Crystal, Symmetry, System, Functional, Remark, Result, measured
A15 GaNb3, -, -, AM05, -, enthalpy of formation -0.2 eV atom⁻¹, -
Al2YSi2, No. 12, -, LDA+SOC, -, electronic density of states near the Fermi level (within about 0.2 eV) 0.580 states/eV per atom, -
Cs5CuO2Te, P4/mmm, -, r2SCAN, -, me* 0.57 m_0, -
CoTa2, No. 140, -3% biaxial strain in the (001) plane, PET-OMAD-S (machine-learned potential), -, ΔE vs. the undeformed cell 31.11 meV/atom; mean in-plane stress (negative in compression) -11.74 GPa, -
ZnLa2Ca, No. 123, +0.8% biaxial strain in the (100) plane, PET-OMat-S (machine-learned potential), -, softest optical mode frequency at q = 0 (negative if unstable) 71.10 1/cm, -
NaN3, No. 140, -, LDA, -, mean clamped-ion dielectric constant 2.880; directionally averaged long-wavelength refractive index 1.697; optical birefringence (extraordinary minus ordinary) -0.316; softest optical mode frequency at q = 0 (negative if unstable) 143.4 1/cm, "NaN3 (R-3m): electronic permittivity = 2.2, refractive index = 1.38 (in the basal plane), size of the birefringence = 0.36 (at 589 nm)"
PtNi, No. 166, +2.25% biaxial strain in the (10-10) plane, HSE06, without LO-TO splitting, top zone-centre optical mode 200 1/cm, -
Al3P2As, No. 31, -, LDA, -, computed energy band gap 1.1 eV, -
CrZr2N, No. 164, -, PET-OMat-S (machine-learned potential), -, θD from elastic constants 404.3 K, -
SnSi7C8, No. 216, -, HSE12, -, computed energy band gap 2.5 eV, -
Ga4InP2As3, No. 160, at 2 GPa, GFN1-xTB (tight binding), -, volume 23 Å³ per atom, -
Sn4AsI2Br3, No. 12, -, LDA, -, volume 32 Å³ per atom, -
CaS2, Immm, -, HSE06, -, "computed direct gap Eg,dir 2.883 eV", -
Cu2Ag, No. 194, -, HSEsol, -, volume 14 Å³ per atom, -
In2GaZnAu4Ba2, No. 21, +1% biaxial strain in the (001) plane, r²SCAN+SOC, -, volume 25 Å³ per atom, -
In2NaCsSi2, No. 99, -, PET-MAD-S 1.6 (machine-learned potential), -, volume 31 Å³ per atom, -